Simulation summary

TiCoAl5 (space group #123) | WC | DOS within ~0.2 eV of E_F: 0.398 states/eV per atom
TaAgAl (space group #74) | DFT (PBEsol) | DOS within ~0.2 eV of E_F: 0.504 states/eV per atom | polycrystalline shear modulus in the Voigt-Reuss-Hill approximation: 90.97 GPa | E_VRH: 231.6 GPa | Voigt-Reuss-Hill Poisson ratio ν_VRH: 0.273 | longitudinal sound speed in the polycrystalline material: 5.168 km/s | v_t (polycrystal): 2.888 km/s
Au2Ni2AsP (space group #99) | HSE06 hybrid DFT | DOS within ~0.2 eV of E_F: 0.501 states/eV per atom
FeSc3N (space group Pm-3m) | SCAN | DOS within ~0.2 eV of E_F: 0.804 states/eV per atom | DOS spin polarization near E_F: -27.79 % | maximum site-projected spin moment: 2.638 μ_B
PtRh3 (space group Pmm2) | r2SCAN meta-GGA | DOS within ~0.2 eV of E_F: 1.827 states/eV per atom | Fermi velocity averaged over the Fermi surface: 3.123 10⁵ m/s | isotropically averaged Drude plasma energy: 7.404 eV | directionally averaged resistivity–mean free path product: 3.899 10⁻¹⁶ Ω m²
BaIn2Sb (space group P4mm) | DFT (PBEsol) | DOS within ~0.2 eV of E_F: 0.288 states/eV per atom | Fermi velocity averaged over the Fermi surface: 5.719 10⁵ m/s | polycrystalline shear modulus in the Voigt-Reuss-Hill approximation: 19.70 GPa | E_VRH: 49.19 GPa | elastic stiffness constant C11: 59.93 GPa | elastic stiffness constant C12: 22.38 GPa
Ca2Pd3Au (space group R-3m) | rMS-RPBEl | DOS within ~0.2 eV of E_F: 0.448 states/eV per atom
La2PTe (space group #123), at the lattice parameters of La2AsTe | HISS+SOC | DOS within ~0.2 eV of E_F: 0.290 states/eV per atom | Fermi velocity averaged over the Fermi surface: 8.630 10⁵ m/s
Ru2Si (space group Fm-3m), at 8 GPa | r2SCAN meta-GGA | DOS within ~0.2 eV of E_F: 0.990 states/eV per atom | Fermi velocity averaged over the Fermi surface: 5.350 10⁵ m/s
SrAg2GaSn (space group #107) | vdW-DF-cx | DOS within ~0.2 eV of E_F: 0.428 states/eV per atom
BaIn5 (space group #191) | DFT (PBEsol) | DOS within ~0.2 eV of E_F: 0.504 states/eV per atom | isotropically averaged Drude plasma energy: 5.317 eV | Drude ħω_p (ab-plane component): 6.019 eV | Drude plasma frequency for light polarized along c: 3.517 eV | directionally averaged resistivity–mean free path product: 14.23 10⁻¹⁶ Ω m² | product of resistivity and electron mean free path in the ab plane: 11.53 10⁻¹⁶ Ω m²
La2PtSe (space group #123) | r2SCAN+SOC | DOS within ~0.2 eV of E_F: 0.920 states/eV per atom | Fermi velocity averaged over the Fermi surface: 4.057 10⁵ m/s
Mg3Rh2Au (space group #65) | r2SCAN meta-GGA | DOS within ~0.2 eV of E_F: 0.233 states/eV per atom | isotropically averaged Drude plasma energy: 5.015 eV | directionally averaged resistivity–mean free path product: 17.01 10⁻¹⁶ Ω m²
Ba2ZnCuAl6 (space group R-3m) | OFR2 | DOS within ~0.2 eV of E_F: 0.512 states/eV per atom
VSb4 (space group #15) | DFT (PBEsol) | DOS within ~0.2 eV of E_F: 0.546 states/eV per atom | DOS spin polarization near E_F: -11.57 % | maximum site-projected spin moment: 0.689 μ_B
ScSe (space group #194) | HSE06 hybrid DFT | DOS within ~0.2 eV of E_F: 0.407 states/eV per atom | Fermi velocity averaged over the Fermi surface: 5.694 10⁵ m/s